First-principles data

Ca₃MgSc₂Ag₆ in I4mm by PET-OMAD-S (machine-learned potential) => cell volume per atom 21 Å³/atom
MgZn5S5Se in Cm by DFT (r2SCAN) => calculated E_gap 2.6 eV
P-Ti₃AlC, +2.4% (001) biaxial strain by DFT (LDA) => frequency of the lowest Γ-point optical mode (negative values denote imaginary frequencies) 210.5 cm^-1
Cd2Zn3S2Se3 in Imm2 by CHGNet 0.3.0+D3(BJ) (machine-learned potential) => cell volume per atom 23 Å³/atom
GaB4As3PSb in P1, -0.8% uniaxial strain along [100] by B1WC => calculated E_gap 1.7 eV
Rb2FeRuO6 in R3m by DFT (PBEsol) => bulk modulus K 66 GPa
Co7Al in Fm-3m, +0.75% uniaxial strain along [001] by MEAM (force field) => E_strain 0.237 meV per atom, uniaxial stress (tension positive) 0.861 GPa
ordered Ga₀.₅Al₀.₅P in P4̄m2, uniaxial strain ε = +3% along [100] by PBEsol+D3(BJ) => cell volume per atom 20 Å³/atom